Calculations on intermetallic Pt3In2 (0001) (space group #194) with r2SCAN (remark: on (0001), S next to In, H to Pt) yield an Ea(H2S* dissociation, r2SCAN) of 0.35 eV, a r2SCAN activation energy for H2S dissociation from the gas phase of 0.06 eV, a r2SCAN energy of H2S fragments coadsorbed on neighboring sites of -0.45 eV and a r²SCAN transition state energy for dissociative chemisorption of H2S of 0.056 eV.
Calculations on intermetallic PdGa (100) (space group #198) with r2SCAN (remark: on (100), S next to Ga and Pd, H to Pd) yield an Ea(H2S* dissociation, r2SCAN) of 0.58 eV, a r2SCAN activation energy for H2S dissociation from the gas phase of 0.07 eV, a r2SCAN energy of H2S fragments coadsorbed on neighboring sites of -0.57 eV and a r²SCAN transition state energy for dissociative chemisorption of H2S of 0.068 eV.
With r2SCAN, we obtain for the (20-1) face of nickel silicide (Ni3Si4) (space group #12) (remark: on (20−1), nearest to Si) an Ea(H2S* dissociation, r2SCAN) of 0.18 eV and a r²SCAN transition state energy for dissociative chemisorption of H2S of -0.109 eV.
With r2SCAN, we obtain for intermetallic CaTaPd6 (001) (space group #123) (remark: on the Pd side of (001), next to Pd) an Ea(H2S* dissociation, r2SCAN) of 0.11 eV, a r2SCAN energy of H2S fragments coadsorbed on neighboring sites of -1.65 eV and a r²SCAN transition state energy for dissociative chemisorption of H2S of -0.522 eV.
With r2SCAN, we obtain for intermetallic GdPd3 (111) (space group #221) (remark: on (111), S next to Gd, H to Gd and Pd) an Ea(H2S* dissociation, r2SCAN) of 0.13 eV and a r²SCAN transition state energy for dissociative chemisorption of H2S of -0.629 eV.
With r2SCAN, we obtain for intermetallic Pd4Au3Zn (114) (space group #139) (remark: on (114), next to Pd) an Ea(H2S* dissociation, r2SCAN) of 0.17 eV, a r2SCAN energy of H2S fragments coadsorbed on neighboring sites of -1.35 eV and a r²SCAN transition state energy for dissociative chemisorption of H2S of -0.619 eV.
With r2SCAN, we obtain for the (112) face of chromium nickel boride (CrNi2B4) (space group #71) (remark: on (112), S next to Cr, H to B and Cr) an Ea(H2S* dissociation, r2SCAN) of 0.50 eV and a r²SCAN transition state energy for dissociative chemisorption of H2S of -0.14 eV.
With r2SCAN, we obtain for the (130) face of tungsten nickel boride (W3NiB3) (space group #63) (remark: on (130), nearest to W) an Ea(H2S* dissociation, r2SCAN) of 0.15 eV and a r²SCAN transition state energy for dissociative chemisorption of H2S of -1.157 eV.